First-principles data

Q: What does HSE06 give for F on O's site next to Y on Hf's site in monoclinic HfO2 (P21/c) (charge -1, spin 1/2, on the O site with 3 Hf at a mean 2.08 Å, about C1 symmetry, nucleus: Y with 6 O at 2.15 to 2.33 Å and 1 F at 2.24 Å, part of the defect, 4.22 Å from the atom with the most spin)?
A: The atomic spin population (Voronoi partitioning) is 0.000 electrons.